Crystal & Space group & Functional & Reciprocal of the direction-averaged inverse hole effective mass [m_0] \\
\hline
KInSe2 & P-3m1 & optB88-vdW & 0.604 \\